* Fe$_{5}$Ru$_{4}$Si$_{3}$ in Imm2, orthorhombic: r2SCAN mean atomic volume 12.2 Å3/atom
* ZrTeSe4 in C2/m: r2SCAN+D3(BJ) mean atomic volume 26.8 Å3/atom